Crystal, Space group, Case, Functional, Remark, Result
Mg5ZnGa4, P4/mmm, "neutral Zn vacancy, 40-atom cell", HSEsol, -, density of states within about 0.4 eV of the Fermi level 0.317 states/eV per atom
orthorhombic MoZr3Si2, Pmc21, "V_Si^{0} (9-fold site), 24-atom cell, μ_i = μ_i(pure element)", GGA-PBEsol, -, formation energy 3.36 eV
cubic AlCu4Hf, F-43m, "Cu_Hf^{0}, supercell size: 48 atoms", r²SCAN, -, mean outward shift of the defect site's first shell of neighbours -0.068 Å; largest shift of a host atom 0.241 Å
hexagonal In3Ti2Hf3 (11-20), P63/mcm, d_slab = 8.2 Å, HSE06, -, calculated band gap 0.00 eV
tetragonal RuWV (100), P4/nmm, d_slab = 6.1 Å, rev-vdW-DF2, doubtful: it includes the strain energy of another functional's geometry, surface energy 3.38 J/m2
Ni9Ge2As, P4/mmm, -, LDA, -, density of states within about 0.4 eV of the Fermi level 0.638 states/eV per atom
tetragonal GaCuBe2Se4, I-42m, -, HSE06, -, calculated band gap 2.79 eV
rhombohedral CoCdC2O6, R-3, "Cl_O, on 1 of 24 sublattice sites", r²SCAN, -, lattice constant a 4.850 Å; lattice constant c 15.72 Å; mean distance from the doped site to its nearest neighbour 1.800 Å; change in volume per atom 3.571 %
TaNb2Mo3, Cmm2, "(100) surface, 9.6 Å film", HISS, -, density of states within about 0.2 eV of the Fermi level 0.781 states/eV per atom
Ca2SF2, I4/mmm, -, PET-MAD-S 1.6 (machine-learned potential), -, volume 16.6 Å³/atom
monoclinic CdV2Cl6, C2/m, "Nb_V, on 1 of 6 sublattice sites", r²SCAN+rVV10, not the ground state, largest spin moment on one atom 2.617 μB
Fe2Si, P-3m1, "Cu substituting for Fe (next to 3 Fe and 5 Si), 1 in 24", HSE06, -, density of states within about 0.4 eV of the Fermi level 0.346 states/eV per atom; spin polarisation near the Fermi level -27.09 %; net spin moment of the cell 53.09 μB; largest spin moment on one atom 3.008 μB